Simulation summary

H-passivated Si(001)-(2×1) with nonrebonded SB step edges, reaction H* + H* → H2(g) (recombinative desorption) at two neighbouring atoms of a step's edge (Si-H and Si-H), surface supercell of 4.73 nm²; transition-state theory on rev-vdW-DF2//r²SCAN+rVV10 (remark: r2SCAN+rVV10 missed its lab check on barriers; a spin crossing wasn't calculated); log10(k/s⁻¹) at 400 °C: -2.2; log10(k/s⁻¹) at 600 °C: 1.5; log10(k/s⁻¹) at 800 °C: 3.8; log10(k/s⁻¹) at 1000 °C: 5.5